DFT results

crystal & system & theory & remark & relaxation volume of the defect with charge 0 [Å^3] \\
\hline
ferroelectric orthorhombic HfO$_{2}$ & pair made of a vacancy on the oxygen sublattice and sulfur on the oxygen site, at the lowest point of the migration energy curve & DFT (PBEsol) & a rival form or path lies close; not checked against measurements & 5.9 \\